Calculations on V_O in low-density a-InGaZnO$_4$ (5.53 g/cm³) (averaged over O sites with O–Ga coordination number 3) with DFT (r2SCAN) (remark: a learned potential made the glass; not checked against measurements) yield a site energy relative to the O-site mean in charge state +2 of 0.45 eV.